Crystal, Symmetry, System, Method, Result
Hf2Ti7, Amm2, "(010) surface, 6.8 Å film", PBE, work function φ 4.18 eV
silver rhenium oxide AgReO4, I41/a, "(001) facet, 11.3 Å thick", r2SCAN, calculated energy band gap 2.20 eV
GePd2Si, Pmc21, "(010) facet, 18.5 Å thick", PET-OMat-S (machine-learned potential), surface energy σ 1.28 J/m^2
Bi4ClO4P, C2/m, -, SevenNet-l3i5 (machine-learned potential), minimum optical phonon frequency ω_min at the Γ point (imaginary modes negative) 22.57 cm⁻¹
RuCo3Al4 intermetallic, P4/mmm, "(110) facet, 8.1 Å thick", PBEsol, "near-Fermi-level density of states (DOS, window half-width ≈ 0.2 eV) 0.888 states/eV per atom"
GeRh2Si, Pmn21, "(100) facet, 6.4 Å thick", PBE, calculated energy band gap 0.00 eV
magnesium cadmium indium oxide MgCdIn4O8, F-43m, -, PBEsol, conduction-band effective mass 0.19 mₑ
LaAu intermetallic, Cmcm, "Y_La defect, 12.5% Y doping, -0.5% biaxial strain in the (001) plane", PBEsol, a-axis lattice constant 3.912 Å; cell parameter along the b axis 11.31 Å; c-axis lattice parameter 4.728 Å; mean dopant–neighbour distance over the 7 closest atoms 3.074 Å; volume change per atom -1.325 %
ferroelectric LiO3Ta, R3c, "(11-20) facet, 7.8 Å thick", PBE, surface energy σ 1.25 J/m^2
thorite (O4SiTh), -, "(100) facet, 10.7 Å thick", r2SCAN, ionisation energy 7.13 eV
MgZnSe2, R3m, "(11-20) surface, 8.1 Å film", LDA, ionisation energy 6.12 eV
S2SnTe2Zr, P3m1, -, LDA, "near-Fermi-level density of states (DOS, window half-width ≈ 0.4 eV) 0.315 states/eV per atom"